formula & symmetry & functional & computed least direct gap [eV] \\
\hline
Ge5Te4Br2 & Cm, no. 8 & hybrid DFT (HSE06) & 0.87 \\